DFT results

the reaction Ti(C6H6)2* → Ti(cyclo[CCHCHCHCHCH])(C6H6)* + H* on N/Ti-terminated TiN(100) was studied in optB88-vdW//rev-vdW-DF2 (remark: this method puts whole depositions too far uphill), where its reaction energy relative to isolated adsorbed species, without coadsorbate interactions equals -0.15 eV.
the reaction AlClF* → AlF* + Cl* on Al-terminated NiAl(100) was studied in optB88-vdW//rev-vdW-DF2 (remark: this method puts whole depositions too far uphill), where its reaction energy relative to isolated adsorbed species, without coadsorbate interactions equals -0.44 eV.
The reaction O-GeI3* + H → O-GeI2* + HI (ligand's removal by a hydrogen atom; following O-H* + GeI4 → O-GeI3* + HI; the grafted Ge is bonded to one O of the surface) on hydroxylated α-cristobalite SiO$_{2}$(101) (single silanols, 4.9 OH/nm²) (1.63 nm² surface cell) was studied in HSE06-D3(BJ)//r2SCAN+rVV10 (remark: not checked against measurements), where its overall reaction energy ΔE (isolated reactants → isolated products) equals -0.51 eV, its ΔE (separated reactants → adsorbed products, before desorption) equals -0.94 eV and its desorption energy of the gaseous byproduct equals 0.44 eV.
The etch step (*Br)(*O)(*OH)2AlBr2 → the surface without it + AlBr3(g) (AlBr3 leaving; once the site has reacted with 3 HBr) on clean a-Al$_{2}$O$_{3}$ surface (at the Al that starts bonded to O at 1.86, O at 1.92, O at 1.96, Br at 2.42, Br at 2.60 and Br at 2.65 Å, whose 1.92 Å bond breaks, whose 1.86 Å bond breaks, whose 1.96 Å bond breaks, 1.11 nm² cell) was studied in rev-vdW-DF2//r2SCAN+rVV10 (remark: not checked against measurements; one patch of a glass that a learned potential made), where its reaction energy E$_{rxn}$ with the separated products as the final state equals 2.49 eV.
Within r2SCAN+rVV10//rev-vdW-DF2, the reaction NiCl2* → NiCl* + Cl* on Al-terminated Ni2Al3(10-11) (remark: this method puts whole depositions too far uphill) is found to have a reaction energy relative to isolated adsorbed species, without coadsorbate interactions of -0.16 eV.
Within rev-vdW-DF2, the bond scission of adsorbed CH$_{2}$CHCHO that gives CH$_{2}$CHCO* and H* on nickel (111) (remark: not checked against measurements) is found to have a reaction energy relative to isolated adsorbed species, without coadsorbate interactions of -0.03 eV.
The ligand transfer F* + CCl4 → Cl* + CFCl3, which hands Cl to a top Al atom (originally bonded to 5 F) on five-coordinate site of α-AlF$_{3}$(01$\bar{1}$2) (surface unit cell of 1.92 nm²) was studied in rev-vdW-DF2//r2SCAN+rVV10 (remark: not checked against measurements; the ligand ends on another atom), where its overall reaction energy, separated reactants to separated products equals 0.18 eV and its desorption energy of the product molecule equals 0.10 eV.
Within r2SCAN+rVV10//rev-vdW-DF2, the decomposition of chemisorbed or physisorbed HfI$_{3}$ to surface-bound HfI$_{2}$ and I on Hf/N-terminated HfN(100) (remark: this method puts whole depositions too far uphill) is found to have a reaction energy relative to isolated adsorbed species, without coadsorbate interactions of -0.09 eV.
Within HSE06-D3(BJ)//r2SCAN+rVV10, the reaction O-SiMe2(NMe2)* + H2O → O-SiMe2(OH)* + HNMe2 (co-reactant's ligand exchange; following O-H* + SiMe2(NMe2)2 → O-SiMe2(NMe2)* + HNMe2; the grafted Si is bonded to one O of the surface) on amorphous InGaZnO$_{4}$ surface with 6.9 OH groups per square nanometer (1.16 nm² surface cell) (remark: not checked against measurements; one patch of a glass that a learned potential made; the by-product is still bonded) is found to have a ΔE (separated reactants → adsorbed products, before desorption) of 0.31 eV.
Within r2SCAN+rVV10, the etch step (*Ge)3GeBr + HF(g) → (*Ge)2GeBrF + *GeH (HF breaking the Ge-Ge back bond) on Ge(111) with a single bromine atom chemisorbed on each first-layer germanium atom (1.25 nm² supercell) (remark: not checked against measurements; other bonds change too; the product probably lies well above its usual form) is found to have a ΔE$_{rxn}$ from isolated reactants to product of 1.52 eV.
Within r2SCAN+rVV10//rev-vdW-DF2, the reaction PH3* → PH2* + H* on Si-terminated hexagonal MoSi2(10-11) (remark: not checked against measurements; the surface itself rearranges) is found to have a reaction energy relative to isolated adsorbed species, without coadsorbate interactions of -1.07 eV.
The reaction Ti-O + H2 → Ti-H + H-O of one molecule with one Ti-O bond in amorphous SrTiO3 (at one 1.74 Å bond picked as typical, with the attacked Ti bonded to 5 O, and the leaving O to 1 Ti and 3 Sr at angles of 111°, 127° and 142° to the bond) was studied in rev-vdW-DF2 on r2SCAN+rVV10 geometries (remark: the same calculation in r2SCAN+rVV10 missed its lab check on reaction energies; a learned potential made the glass; other bonds change too; the search is unsure in glasses with a metal; reducing the cations instead may be far more favourable; the attacked bond doesn't fully break), where its ΔE$_{rxn}$ (vs. free molecule + empty glass, negative = favourable) equals 0.86 eV.